1. gas-phase dissociation Co(vtms)(CO)2(NO)⁺ → Co(CO)2(NO)⁺ + SiMe3(vinyl), vtms: vinyltrimethylsilane: ωB97M-V//ωB97X-D3(BJ) (remark: not checked against measurements; far from the other functionals; spin-contaminated) energy change on dissociation at 0 K 1.47 eV
2. the gas-phase dissociation VH(vinyl)3⁺ (rearranged) → VH(vinyl)2⁺ (rearranged) + C2H3: ωB97M-V//ωB97X-D3(BJ) (remark: not checked against measurements; unsure, as CCSD(T) disagrees) energy change on dissociation at 0 K 3.61 eV
3. gas-phase dissociation CoCp(py)⁻ → CoCp⁻ + pyridine, py: pyridine: ωB97M-V//ωB97X-D3(BJ) (remark: not checked against measurements; spin-contaminated; a structure keeps a stray imaginary mode) energy change on dissociation at 0 K 1.35 eV
4. the gas-phase dissociation AsH2(NMe2)⁺ → AsH2 + NMe2⁺ (rearranged): ωB97M-V//ωB97X-D3(BJ) (remark: not checked against measurements) energy change on dissociation at 0 K 0.25 eV
5. the gas-phase dissociation NbF4(NEtMe)⁻ → NbF3(NEtMe)⁻ + F: ωB97M-V//ωB97X-D3(BJ) (remark: not checked against measurements) energy change on dissociation at 0 K 6.01 eV
6. gas-phase dissociation CoCp(py)⁺ → CoCp⁺ + pyridine, py: pyridine: ωB97M-V//ωB97X-D3(BJ) (remark: not checked against measurements) energy change on dissociation at 0 K 2.67 eV
7. gas-phase dissociation SbH(iPr)2⁻ → Sb(iPr)2 + H⁻: ωB97M-V//ωB97X-D3(BJ) (remark: not checked against measurements; the ion is at best metastable) energy change on dissociation at 0 K 1.37 eV
8. the gas-phase dissociation Ru(NMe2)⁺ → Ru + NMe2⁺ (rearranged): ωB97M-V//ωB97X-D3(BJ) (remark: not checked against measurements; a ground state's spin is unsure; an atom's spin-orbit lowering may be too small) energy change on dissociation at 0 K 1.34 eV
9. gas-phase dissociation ZrPh(OMe)3⁺ (rearranged) → ZrPh(OMe)2 + OCH3⁺ (rearranged): ωB97M-V//ωB97X-D3(BJ) (remark: not checked against measurements) energy change on dissociation at 0 K 4.57 eV
10. gas-phase dissociation Mn(OH)(acac)⁻ → Mn(acac) + OH⁻, acac: acetylacetonato: ωB97M-V//ωB97X-D3(BJ) (remark: not checked against measurements; spin-contaminated) energy change on dissociation at 0 K 3.12 eV
11. gas-phase dissociation ScH(iPr)2⁺ → ScH(iPr) + iPr⁺: ωB97M-V//ωB97X-D3(BJ) (remark: not checked against measurements; unsure, as CCSD(T) disagrees) energy change on dissociation at 0 K 2.89 eV
12. gas-phase dissociation NbCl4(OiPr)⁻ → NbCl4 + OiPr⁻: ωB97M-V//ωB97X-D3(BJ) (remark: not checked against measurements) energy change on dissociation at 0 K 4.50 eV